Simulation summary

| Crystal | System | Functional | Remark | ΔG°(25 °C) [kJ mol⁻¹] |
|---|---|---|---|---|
| the aqueous conversion of [Co(C7H6N2)(OH)(H2O)3]⁺ (trigonal bipyramidal, quartet, ligand bound by 1 ring N, protonated at ring N) to [Co(C7H5N2)(H2O)5]⁺ (octahedral, quartet, ligand bound by 1 ring N) | balanced by liquid water; ligand, in any protonation state: benzimidazole | LC-ωPBE-D3(BJ)/SMD//B3LYP-D4 with no outer waters | not checked against measurements | 18.0 |
| aqueous conversion of [Hf(C2H3O2)(OH)2(H2O)4]⁺ (distorted dodecahedral, singlet, ligand bound by 2 carboxyl O) to [Hf(C2H3O2)(OH)2(H2O)2]⁺ (octahedral, singlet, ligand bound by 2 carboxyl O) | balanced by liquid water; ligand, in any protonation state: acetate | r²SCAN-D4/SMD//B3LYP-D4 with no outer waters | not checked against measurements | 7.3 |
| aqueous conversion of [Mn(H2PO4)(H2O)5]²⁺ (octahedral, quintet, ligand bound by 1 phosphoryl O, protonated at phosphoryl O ×2) to [Mn(H3PO4)(OH)(H2O)4]²⁺ (octahedral, quintet, ligand bound by 1 phosphoryl O, protonated at phosphoryl O ×3) | balanced by liquid water; ligand, in any protonation state: phosphate | ωB97M-V/SMD//B3LYP-D4 with no outer waters | not checked against measurements | 2.6 |
| aqueous conversion of [Hg(C3H2O4)(OH)(H2O)]⁻ (T-shaped, singlet, ligand bound by 1 carboxyl O) to [Hg(C3H2O4)(OH)]⁻ (T-shaped, singlet, ligand bound by 2 carboxyl O) | balanced by liquid water; ligand, in any protonation state: malonate | r²SCAN-D4/SMD//B3LYP-D4 with no outer waters | not checked against measurements | 6.4 |
| aqueous conversion of [Au(C10H13N2O8)(OH)]⁻ (square planar, singlet, ligand bound by 1 amine N and 2 carboxyl O, protonated at carboxyl O) to [Au(C10H12N2O8)]⁻ (square planar, singlet, ligand bound by 2 amine N and 2 carboxyl O) | balanced by liquid water; ligand, in any protonation state: ethylenediaminetetraacetate | ωB97M-V/SMD//B3LYP-D4 with 12 explicit outer waters and a learned potential's vibrations | not checked against measurements; unsure by about 10 kJ/mol | 33.0 |
| aqueous conversion of [Ti(C2H3O2)2(OH)3]⁻ (distorted octahedral, singlet, ligand bound by 3 carboxyl O) to [TiO(C2H3O2)2(OH)(H2O)2]⁻ (octahedral, singlet, ligand bound by 2 carboxyl O) | balanced by liquid water; ligand, in any protonation state: acetate | LC-ωPBE-D3(BJ)/SMD//B3LYP-D4 with no outer waters | not checked against measurements | 13.2 |
| aqueous conversion of [VF(OH)2(H2O)3] (octahedral, triplet) to [VF(OH)2(H2O)2] (trigonal bipyramidal, triplet) | equation balanced using liquid H2O | LC-ωPBE-D3(BJ)/SMD//B3LYP-D4 with no outer waters | not checked against measurements | -10.7 |
| aqueous conversion of [Ni(C6H18N4)(H2O)2]²⁺ (octahedral, triplet, ligand bound by 4 amine N) to [Ni(C6H18N4)(H2O)]²⁺ (square pyramidal, triplet, ligand bound by 4 amine N) | balanced by liquid water; ligand, in any protonation state: triethylenetetramine | PBE0-D3(BJ)/SMD//B3LYP-D4 with no outer waters | not checked against measurements | 4.7 |
| aqueous conversion of [Ce(C3H6NO2)(H2O)6]²⁺ (distorted dodecahedral, doublet, ligand bound by 2 carboxyl O) to [Ce(C3H6NO2)(H2O)7]²⁺ (capped square antiprismatic, doublet, ligand bound by 2 carboxyl O) | balanced by liquid water; ligand, in any protonation state: β-alaninate | PBE0-D3(BJ)/SMD//B3LYP-D4 with no outer waters | not checked against measurements | 5.1 |
| aqueous conversion of [WO3(C6H5O)(OH)]²⁻ (distorted trigonal bipyramidal, singlet, ligand bound by 1 phenolic O) to [WO2(C6H5O)(OH)3]²⁻ (octahedral, singlet, ligand bound by 1 phenolic O) | balanced by liquid water; ligand, in any protonation state: phenolate | r²SCAN-D4/SMD//B3LYP-D4 with no outer waters | not checked against measurements | 17.4 |
| the aqueous conversion of [Sc(C6H4O2)(H2O)4]⁺ (octahedral, singlet, ligand bound by 2 phenolic O) to [Sc(C6H4O2)(H2O)5]⁺ (pentagonal bipyramidal, singlet, ligand bound by 2 phenolic O) | balanced by liquid water; ligand, in any protonation state: catecholate | LC-ωPBE-D3(BJ)/SMD//B3LYP-D4 with no outer waters | not checked against measurements | 12.4 |
| aqueous conversion of [TiCl2(OH)2(H2O)2]⁻ (distorted octahedral, doublet) to [TiCl2(OH)2(H2O)]⁻ (trigonal bipyramidal, doublet) | equation balanced using liquid H2O | PBE0-D3(BJ)/SMD//B3LYP-D4 with no outer waters | not checked against measurements | -5.5 |